Calculated properties

millerite (NiS) in R3m
functional: WC
density of states within about 0.4 eV of the Fermi level: 0.537 states/eV per atom

TaVNbCN2 in Amm2, 2 + 2 superlattice
functional: GGA-PBEsol
density of states within about 0.4 eV of the Fermi level: 0.298 states/eV per atom